Rb2AgNbS4 [Fddd], Ag vacancy; r2SCAN+rVV10 with HSE06 band edges; unpaired electrons (charge +1) 0.00; unpaired electrons (charge 0) 1; unpaired electrons (charge -1) 0.00
rutile SnO2 [P42/mnm], B on O's site; r2SCAN with HSE06 band edges (remark: further charges may be stable); unpaired electrons (charge +3) 0.00; unpaired electrons (charge +2) 1
HgCd2SeS2 [Cmc21], Li on Hg's site; r2SCAN+rVV10 with HSE06 band edges (remark: further charges may be stable); unpaired electrons (charge 0) 1; unpaired electrons (charge -1) 0.00
rhombohedral AlGaSe6Zn3 [R3, No. 146], N_Se center, Wyckoff site 9b, x = 0.0, y = 0.34, z = 0.13; r2SCAN with HSE06 band edges (remark: further charges may be stable); unpaired electrons (charge 0) 1; unpaired electrons (charge -1) 0.00
orthorhombic BFMg2O3 [Pnma, No. 62], V_F center; r2SCAN with HSE06 band edges (remark: further charges may be stable); unpaired electrons (charge +1) 0.00; unpaired electrons (charge 0) 1; unpaired electrons (charge -1) 0.00
orthorhombic Ca2SrTe3 [Immm, No. 71], Li_Sr center; r2SCAN+rVV10 with HSE06 band edges (remark: further charges may be stable); unpaired electrons (charge 0) 1; unpaired electrons (charge -1) 0.00
CaZrSi2O7 [C2], P on Si's site; r2SCAN with HSE06 band edges; unpaired electrons (charge +1) 0.00; unpaired electrons (charge 0) 1; unpaired electrons (charge -1) 0.00; unpaired electrons (charge -2) 1; unpaired electrons (charge -3) 0.00
monoclinic Ag2GaInSe2Te2 [C2, No. 5], V_Se center; r2SCAN+rVV10 with HSE06 band edges; unpaired electrons (charge +2) 0.00; unpaired electrons (charge 0) 0.00; unpaired electrons (charge -1) 1
xenotime-type O4PSc, O_i center; r2SCAN with HSE06 band edges (remark: further charges may be stable); unpaired electrons (charge +2) 0.00; unpaired electrons (charge +1) 1; unpaired electrons (charge 0) 0.00; unpaired electrons (charge -2) 0.00
weberite-type O7TaY3 [C222_1, No. 20], F_O center, Wyckoff position 8c at (0.18, 0.37, 0.54); r2SCAN with HSE06 band edges; unpaired electrons (charge +1) 0.00; unpaired electrons (charge 0) 1; unpaired electrons (charge -1) 0.00
BiCuOSe [P4/nmm], Ni on Cu's site; r2SCAN with HSE06 band edges; unpaired electrons (charge +1) 2; unpaired electrons (charge 0) 1; unpaired electrons (charge -1) 0.00
orthorhombic BaN8OSi6 [Imm2, No. 44], N_Si center, Wyck. 8e, frac. coords [0.2, 0.34, 0.97]; r2SCAN with HSE06 band edges (remark: further charges may be stable); unpaired electrons (charge +1) 0.00; unpaired electrons (charge 0) 1; unpaired electrons (charge -1) 0.00; unpaired electrons (charge -2) 1; unpaired electrons (charge -3) 0.00
rhombohedral BrCl3Mg2 [R-3m, No. 166], Ni_Mg center, Wyck. 9e, frac. coords [0.5, 0, 0]; r2SCAN+rVV10 with HSE06 band edges; unpaired electrons (charge +1) 1; unpaired electrons (charge 0) 2; unpaired electrons (charge -1) 1; unpaired electrons (charge -2) 0.00
SrMg2N2 [P-3m1], Sr on Mg's site; r2SCAN with HSE06 band edges; unpaired electrons (charge +1) 1; unpaired electrons (charge 0) 0.00
cubic PaRbS3 [Pm-3m, No. 221], Cl_S center; r2SCAN+rVV10 with HSE06 band edges; unpaired electrons (charge +1) 0.00; unpaired electrons (charge 0) 1
tetragonal Hf3O8Ti [I-42m, No. 121], Ti_Hf center, Wyckoff 4d, x = 0, y = 0.5, z = 0.25; r2SCAN with HSE06 band edges (remark: further charges may be stable); unpaired electrons (charge +3) 1; unpaired electrons (charge +2) 0.00; unpaired electrons (charge 0) 0.00; unpaired electrons (charge -1) 1